Simulation summary

DFT-LDA run on CaGaAl2, (001) film, about 11 Å thick (on the ordered crystal's own axes), with Mg for the outermost Al finished: E_vac − EF = 2.85 eV
r2SCAN meta-GGA run on ordered LaP0.5As0.5 (No. 166), (11-20) surface, film thickness 8.5 Å finished: calculated band gap = 0.48 eV
HSE06 hybrid DFT run on Ti3NbC2N2 (No. 6) finished: density of states within about 0.4 eV of the Fermi energy = 0.289 states/eV per atom
DFT (PBEsol) run on BaCu2Al, thin (11-20)-oriented layer, thickness t ≈ 13 Å (ordered-cell indices), La substitution at the outermost Ba sites finished: density of states within about 0.2 eV of the Fermi energy = 0.727 states/eV per atom
RPA@r²SCAN run on WSi3O8 (No. 71) (remark: doubtful: the cell and its end members may not have kept one structure) finished: alloy formation enthalpy from the P42/mnm parent compounds SiO2 and WO2 = 188.8 meV atom⁻¹
DFT (PBEsol) run on SrPt2GaAl (No. 119), point defect Ir_Pt, 1 of 10 replaced finished: energy of substitution = 0.89 eV
r2SCAN meta-GGA run on Ti5Pt3Ni2Ge5 (No. 5), neutral point defect Va_Ti (site 3 of 3), periodic cell with 30 atoms finished: average outward breathing displacement of the defect's nearest neighbours = -0.018 Å, max. displacement of host atoms = 0.141 Å
r2SCAN meta-GGA run on Sn2BiSbTe5 (No. 8), (010) surface, film thickness 12.4 Å finished: electron affinity (EA) = 3.92 eV